Calculated properties

| Formula | Case | Functional | Remark | Result |
|---|---|---|---|---|
| amorphous HfO2 with 6.7 OH per nm² | surface Hf atom (bonded to 6 O, and to I of the adsorbate; 3.1 Å below the adsorbate-free surface's top heavy atom) beside intact adsorbed HfI4, coverage 0.84 per nm² | r2SCAN ΔSCF on r2SCAN+rVV10 geometries | its lab check passed, but had no case like this; one small patch, and a learned potential made the glass; its calibration, in a metal, may not carry over; less sure for a transition metal in a compound | core-level Hf 4f7/2 binding energy (from the vacuum level of the adsorbate-free surface, calibrated to one measured line) 20.92 eV |
| α-cristobalite SiO₂(101) surface with 4.9 single silanol groups per nm² | Hf atom (in C9H17HfN2; bonded to 2 N and 5 C, and to O of the surface) of the adsorbed product of the step O-H* + HfCp(NMe2)3 → O-Hf(C5H5)(NMe2)2* + HNMe2, surface concentration Γ = 0.61 nm⁻² | r2SCAN ΔSCF on r2SCAN+rVV10 geometries | its lab check passed, but had no case like this; its calibration, in a metal, may not carry over; the product may have lower forms; less sure for a transition metal in a compound | core-level Hf 4f7/2 binding energy (from the vacuum level of the adsorbate-free surface, calibrated to one measured line) 21.33 eV |
| Si₀.₅Ge₀.₅(100) with all dimers as OH–Si–Ge–H, alternating in orientation along the row | Hf atom (in C6H18HfN3; bonded to 3 N, and to O of the surface) of the adsorbed product of the step O-H* + Hf(NMe2)4 → O-Hf(NMe2)3* + HNMe2, surface concentration Γ = 0.82 nm⁻² | HSE06 ΔSCF on r2SCAN+rVV10 geometries | its lab check passed, but had no case like this; one random arrangement of the alloy; its calibration, in a metal, may not carry over; the product may have lower forms; less sure for a transition metal in a compound | core-level Hf 4f7/2 binding energy (from the vacuum level of the adsorbate-free surface, calibrated to one measured line) 19.73 eV |
| (2×1)-reconstructed Ge(100) surface with each dimer atom capped by one H | Hf atom (in C6H18HfN3; bonded to 3 N, and to Ge of the surface) of the adsorbed product of the step Ge-H* + Hf(NMe2)4 → Ge-Hf(NMe2)3* + HNMe2, surface concentration Γ = 0.78 nm⁻² | PBEsol ΔSCF on r2SCAN+rVV10 geometries | its lab check passed, but had no case like this; its calibration, in a metal, may not carry over; the product may have lower forms; less sure, as electrons probably drifted into a level that the hole pulls down; less sure for a transition metal in a compound | core-level Hf 4f7/2 binding energy (from the vacuum level of the adsorbate-free surface, calibrated to one measured line) 19.77 eV |
| clean β-Si₃N₄(0001) slab | Hf atom (bonded to 4 Cl, and to 3 N of the surface) of intact adsorbed HfCl4, surface concentration Γ = 0.67 nm⁻² | r2SCAN ΔSCF on r2SCAN+rVV10 geometries | its lab check passed, but had no case like this; the surface is metastable, as it has a lower form; partly dissociated, with a bond stretched by over 18%; its calibration, in a metal, may not carry over; less sure, as electrons probably drifted into a level that the hole pulls down; less sure for a transition metal in a compound | core-level Hf 4f7/2 binding energy (from the vacuum level of the adsorbate-free surface, calibrated to one measured line) 22.54 eV |
| bare, unpassivated (110) GaAs | Hf atom (bonded to 4 Cl, and to 2 As and Ga of the surface) of intact adsorbed HfCl4, surface concentration Γ = 0.74 nm⁻² | HSE06 ΔSCF on r2SCAN+rVV10 geometries | its lab check passed, but had no case like this; its calibration, in a metal, may not carry over; less sure, as electrons probably drifted into a level that the hole pulls down; less sure for a transition metal in a compound | core-level Hf 4f7/2 binding energy (from the vacuum level of the adsorbate-free surface, calibrated to one measured line) 22.15 eV |
| (2×1)-reconstructed Si(100) surface with each dimer atom capped by one Cl | Hf atom (bonded to 4 F, and to 2 Cl of the surface) of intact adsorbed HfF4, surface concentration Γ = 0.85 nm⁻² | PBEsol ΔSCF on r2SCAN+rVV10 geometries | its lab check passed, but had no case like this; its calibration, in a metal, may not carry over; at best metastable, as a reacted form is lower; less sure, as electrons probably drifted into a level that the hole pulls down; less sure for a transition metal in a compound | core-level Hf 4f7/2 binding energy (from the vacuum level of the adsorbate-free surface, calibrated to one measured line) 22.51 eV |
| Mo(110), with half a layer of O in threefold hollows (2×1) | Hf atom (in C6H18HfN3; bonded to 3 N, and to 2 O of the surface) of reacted Hf(NMe2)4 (split into C6H18HfN3 (on Mo and O) and C2H6N (on Mo)), coverage 0.89 per nm² | r2SCAN ΔSCF on r2SCAN+rVV10 geometries | its lab check passed, but had no case like this; its calibration, in a metal, may not carry over; other products may be lower; less sure for a transition metal in a compound | core-level Hf 4f7/2 binding energy (from the Fermi level, calibrated to one measured line) 15.57 eV |
| hydroxyl-terminated α-Al₂O₃(0001) at a bridging OH coverage of 15.3 nm⁻² | Hf atom (in Br3Hf; bonded to 3 Br, and to 3 O of the surface) of the adsorbed product of the step O-H* + HfBr4 → O-HfBr3* + HBr, surface concentration Γ = 0.73 nm⁻² | r2SCAN ΔSCF on r2SCAN+rVV10 geometries | its lab check passed, but had no case like this; its calibration, in a metal, may not carry over; the product may have lower forms; less sure for a transition metal in a compound | core-level Hf 4f7/2 binding energy (from the vacuum level of the adsorbate-free surface, calibrated to one measured line) 21.03 eV |
| pristine iridium (111) substrate | Hf atom (in C6H18HfN3; bonded to 3 N, and to 3 Ir of the surface) of the adsorbed product of the step Hf(NMe2)4 → Hf(NMe2)3* + NMe2*, surface concentration Γ = 0.98 nm⁻² | RPBE ΔSCF on r2SCAN+rVV10 geometries | its lab check passed, but had no case like this; its calibration, in a metal, may not carry over; the product may have lower forms; less sure for a transition metal in a compound | core-level Hf 4f7/2 binding energy (from the Fermi level, calibrated to one measured line) 14.93 eV |
| AlN(10-10), with one F on each top Al and one H on each top N | Hf atom (bonded to 4 Cl, and to 2 F of the surface) of intact adsorbed HfCl4, surface concentration Γ = 1.08 nm⁻² | PBEsol ΔSCF on r2SCAN+rVV10 geometries | its lab check passed, but had no case like this; its calibration, in a metal, may not carry over; less sure for a transition metal in a compound | core-level Hf 4f7/2 binding energy (from the vacuum level of the adsorbate-free surface, calibrated to one measured line) 22.66 eV |